methylated amorphous SiO2 (a model of SiOCH), with 2.8 Si-CH3 and 1.4 OH per nm², reaction OH* + MeSO3H → O3SMe* + H2O (MeSO3H = methanesulfonic acid), 1.45 nm² cell, gas at 10 Pa by transition-state theory on optB88-vdW//r2SCAN+rVV10 (remark: r2SCAN+rVV10 missed its lab check on sticking probabilities; a higher saddle may lie on the way; a lower path may exist; one patch of a glass that a learned potential made; the saddle covers only part of the step; the slab may have a lower form) -> Arrhenius activation energy referenced to the adsorbed state at 250 °C 1.00 eV, log10 of the rate constant from the adsorbed state in s⁻¹ at 250 °C 2.6, log10(k_rev/s⁻¹) at 250 °C 4.2, log10 of the reaction probability at 250 °C -5.5